N/Mo(110) at a coverage of 1.2 atoms/nm², recoil ejection of Mo from the surface, θ = 0° kick along the outward normal to Mo, 9.643 eV, anchored by 10 Mo-Mo and 1 Mo-N bonds, 1.10 Å below the highest atom, 0.84 nm² cell, 0 K, single trajectory / r2SCAN molecular dynamics / displacement of Mo along the outward surface normal after 13.41 fs 0.58 angstrom / displacement of Mo along the outward surface normal after 24.42 fs 1.03 angstrom / displacement of Mo along the outward surface normal after 38.48 fs 1.56 angstrom / displacement of Mo along the outward surface normal after 51.09 fs 2.01 angstrom / displacement of Mo along the outward surface normal after 67.62 fs 2.54 angstrom / displacement of Mo along the outward surface normal after 87.27 fs 3.07 angstrom